When Hf4Sn2SiGeO16 in P-4m2 is calculated with MACE-MPA-0 (machine-learned potential) (remark: doubtful: the cell and its end members may not have kept one structure), the energy of mixing from Hf2SnSiO8 and Hf2SnGeO8 in the I-4m2 structure is 1.194 meV/atom.